Calculated properties

GGA-PBEsol gives Ca2BrCl3 (space group Pm) a longitudinal sound velocity v$_{l}$ (polycrystalline) of 3.826 km s⁻¹, an aggregate shear-wave velocity V$_{S}$ of 2.136 km s⁻¹ and a Debye temperature from elastic constants of 231.9 K.
GGA-PBEsol predicts that rhombohedral Mg$_{2}$TiGeO$_{6}$ (space group R3) has a longitudinal sound velocity v$_{l}$ (polycrystalline) of 8.197 km s⁻¹, an aggregate shear-wave velocity V$_{S}$ of 4.523 km s⁻¹ and a Debye temperature from elastic constants of 696.5 K.